NiPdGeSi (space group No. 31) was studied in DFT-PBE, where its atomic volume equals 14.5 A^3/atom.